DFT results

We ran PBEsol on InCl [Cmcm] (+0.75% biaxial strain in the (001) plane) (remark: doubtful) and found that its static ε_r is 45.7.
When Rb2NaLiTe2 [P-4m2] is calculated with PBEsol, the static ε_r is 9.3.